Simulation summary

Cu(100) with 25% of its top-layer atoms replaced by Pt; PBEsol (remark: the added element's arrangement is assumed); workfunction 5.01 eV
Rh₂Si (100) (Pnma, orthorhombic), outer planes as cut: Rh/Rh/Rh/Rh at depths of 0.0/0.7/1.0/1.7 Å, axes: 5.5 × 3.9 × 7.4 Å; RPBE//rev-vdW-DF2 (remark: not checked against measurements); workfunction 4.15 eV
Ru(0001) with 25% of its top-layer atoms replaced by Ge; RPBE (remark: the added element's arrangement is assumed); workfunction 4.52 eV